monoclinic V5C2(152) (#12)
functional: DFT-r2SCAN
vacuum work function: 4.05 eV

tetragonal CePt2Si2(112) (#129)
functional: DFT-r2SCAN
vacuum work function: 3.92 eV